With DFT-r2SCAN, we obtain for Ti4AuSiC2 [P-6m2, No. 187] a density of 6.846 g/cm³, a mean distance to the nearest neighbour of 2.277 Å, a lattice constant a of 3.055 Å, a lattice constant c of 13.22 Å and a mean distance from the Ti site to its 3 nearest neighbours of 2.115 Å. Calculations on ordered Ba0.75Ca0.25Te [Cmmm, No. 65] (+2% biaxial strain in the (001) plane, other dimensions held) with DFT-PBEsol (remark: without LO-TO splitting) yield a highest zone-center phonon of 148 cm-1. With DFT-PBEsol, we obtain for Ti6N [P-31m, No. 162] (+1% biaxial strain in the (0001) plane) a volume of 15 Å³/atom. With DFT-PBEsol, we obtain for Cs2KMoBr3F3 [Fmm2, No. 42] a highest zone-centre vibration of the computed cell of 471.1 cm⁻¹.